Computed values

step SiCH3* + H* → CH4* + Si* on the (110) facet of Mo by optB88-vdW//rev-vdW-DF2 (remark: the same calculation in rev-vdW-DF2 missed its lab check; only an estimate, as no saddle converged) -> activation barrier from the separately adsorbed reactants 1.62 eV
the reaction dmpd* + O* → CH3C(CH2)CC(CH2)CH3* + OH* on Ru(10-11), dmpd: 2,4-dimethylpentadienyl by r2SCAN+rVV10//rev-vdW-DF2 (remark: the same calculation in rev-vdW-DF2 missed its lab check) -> activation barrier from the separately adsorbed reactants 1.48 eV